Simulation summary

Formula & Space group & Functional & Calculated band-gap energy [eV] \\
\hline
rhombohedral InBiTe2 & R-3m, #166 & v2-sregTM & 0.00 \\
orthorhombic CuInGaTe4 & P222, #16 & mBEEF & 0.00 \\